DFT results

With HSE06 on r²SCAN geometries, we obtain for an O atom (bonded to 4 In; 3.84 Å from the defect) at interstitial H (charge -1; as H on metal; nearest metals In at 1.9 Å, In at 2.0 Å, In at 2.8 Å, In at 3.3 Å and In at 3.6 Å) in amorphous-phase In2O3 (remark: such values missed their lab check; a learned potential made the glass; usually not the lowest form at this charge) a quadrupole coupling C_Q of ¹⁷O of 1.85 MHz. With r²SCAN on PBEsol geometries, we obtain for randomly placed Pd atoms on W sites in W (Im-3m) (3.0 per 100 lattice sites) a rough share of the projected density of states at the Fermi level (on W) of 95 % and a rough share of the projected density of states at the Fermi level (on Pd) of 5 %. Calculations on interstitial-type H defect near the interface of an orthorhombic HfO2(100) layer on non-crystalline SiO2 (depth of 1.9 Å in amorphous SiO2 from interface 1, 1 O neighbor(s) in charge state +1, 1 Si neighbor(s) in charge state -1) with HSE06 (remark: one site in one model; a metastable level; the H stays a proton, with its electrons on the stack's own atoms; this method missed its lab check; includes rebonding) yield a vertical level above valence band of orthorhombic HfO2 (charge 0 to +1) of 3.08 eV, a relaxation energy after the vertical transition (charge 0 to +1) of 2.63 eV and a mass-weighted displacement ΔQ between the charge states (+1/0) of 9.4 amu^½ Å. With HISS, we obtain for an interstitial H atom next to a native C interstitial (H_i–C_i) in diamond (C) (total magnetic moment 1 μB for q = 0 and 0 μB for q = -1) a mass-weighted displacement ΔQ between the charge states (0/-1) of 0.24 amu^½ Å and a largest displacement of an atom between the charge states (0/-1) of 0.02 Å. With ωB97M-V/SMD//B3LYP-D4, we obtain for aqueous-phase ScCl2(H2O)-NHSc(OH)2(H2O) (before reaction begins at the bond denoted by the dash) a Sc-N Wiberg bond order (bond to the leaving group) of 0.54, an intrinsic atomic orbital charge on the central Sc of 1.23 e, an intrinsic atomic orbital charge on the leaving N of -1.03 e, a HOMO energy of -10.532 eV and a LUMO energy (may be a diffuse state) of 0.423 eV. Calculations on an extra Sc atom in organosilicate glass (SiCOH) with one methyl group to three Si (charge state 0, averaged over the lowest-energy site in each cell) with r²SCAN (remark: this method missed its lab check; the glass is a bond-switching model) yield a distance from Sc to its nearest atom of 1.92 Å. With rev-vdW-DF2, we obtain for Co(CO)(NO) adsorbed on Al/Co-terminated CoAl(110) precovered with 11.0 O per nm² (0.91 nm² cell) (remark: the surface itself rearranges) a shortest bond from adsorbate Co to surface Co of 2.35 Å, a shortest bond from adsorbate Co to surface Al of 2.54 Å, a shortest bond from adsorbate C to surface Co of 1.83 Å, a shortest bond from adsorbate C to surface Al of 2.38 Å, a Co-C bond length within the adsorbate of 2.24 Å and a Co-O bond length within the adsorbate of 2.05 Å. With r²SCAN+rVV10//rev-vdW-DF2, we obtain for the surface reaction Si2H6(ads) + Br(ads) → SiH3SiH2(ads) + HBr(ads) on Si-terminated HfSi(210) (lattice parameters b < c < a) (remark: not checked against measurements; an adsorbate has partly split) a reaction energy (each species adsorbed separately) of 1.25 eV.